Simulation summary

With PBE, we obtain for a (100)-oriented delta-Ni3Sb surface (6.4 Å thick film) an E_surf of 1.16 J/m^2.
With PW91, we obtain for the (11-20) surface of CdZnSSe in P3m1 (4.1 Å film) (remark: doubtful: it includes the strain energy of another functional's geometry) an E_surf of 0.32 J/m^2.
Calculations on a (0001)-oriented SnCu3 surface in P6_3/mmc (8.6 Å thick film) with r²SCAN+D3(BJ) (remark: doubtful: it includes the strain energy of another functional's geometry) yield an E_surf of 1.47 J/m^2.
With PBE+D3(BJ), we obtain for a (11-20)-oriented Cd2HgS2Se surface in P3m1 (4.2 Å thick film) (remark: doubtful: it includes the strain energy of another functional's geometry) an E_surf of 0.39 J/m^2.